Computed values

With r²SCAN, we obtain for Pd at the Σ13 (320)[001] symmetric tilt grain boundary in fcc Cu (replacing copper 2.7 Å from the grain-boundary plane, one solute atom for every 0.69 nm²) (remark: this method missed its lab check) an energy change on moving the solute from a substitutional site in bulk Cu to the segregation site of -0.10 eV.